First-principles data

1. α-Y2Si2O7 (space group P-1): r2SCAN meta-GGA mean Bader basin volume V_Bader of Y 12.3 Å³, mean Bader basin volume V_Bader of Si 2.8 Å³, mean Bader basin volume V_Bader of O 14.5 Å³
2. BaSrAg2S2F2 (space group P4mm): r2SCAN meta-GGA mean Bader basin volume V_Bader of Ag 18.8 Å³, mean Bader basin volume V_Bader of Ba 23.7 Å³, mean Bader basin volume V_Bader of Sr 17.5 Å³, mean Bader basin volume V_Bader of S 26.2 Å³, mean Bader basin volume V_Bader of F 14.3 Å³
3. monoclinic C2H6ClCuSe (space group P21/c): r2SCAN+rVV10 mean Bader basin volume V_Bader of Cu 14.7 Å³, mean Bader basin volume V_Bader of C 11.1 Å³, mean Bader basin volume V_Bader of H 6.2 Å³, mean Bader basin volume V_Bader of Se 22.1 Å³, mean Bader basin volume V_Bader of Cl 31.4 Å³
4. orthorhombic AcCuRaTe3 (space group Cmcm): r2SCAN+rVV10 mean Bader basin volume V_Bader of Ra 33.3 Å³, mean Bader basin volume V_Bader of Cu 17.8 Å³, mean Bader basin volume V_Bader of Ac 26.4 Å³, mean Bader basin volume V_Bader of Te 45.8 Å³
5. hexagonal HIPbSe (space group P63mc): r2SCAN+rVV10 mean Bader basin volume V_Bader of Pb 27.3 Å³, mean Bader basin volume V_Bader of H 7.5 Å³, mean Bader basin volume V_Bader of Se 36.0 Å³, mean Bader basin volume V_Bader of I 50.6 Å³
6. tetragonal GaPtRhZr (space group I-4m2): r2SCAN meta-GGA mean Bader basin volume V_Bader of Zr 12.2 Å³, mean Bader basin volume V_Bader of Rh 17.8 Å³, mean Bader basin volume V_Bader of Pt 20.5 Å³, mean Bader basin volume V_Bader of Ga 13.3 Å³
7. Rb3Y2PuO6 (space group C2/m): r2SCAN+U mean Bader basin volume V_Bader of Rb 23.4 Å³, mean Bader basin volume V_Bader of Y 12.9 Å³, mean Bader basin volume V_Bader of Pu 18.8 Å³, mean Bader basin volume V_Bader of O 16.0 Å³
8. h-boron nitride (space group P63/mmc): r2SCAN+rVV10 mean Bader basin volume V_Bader of B 1.8 Å³, mean Bader basin volume V_Bader of N 15.8 Å³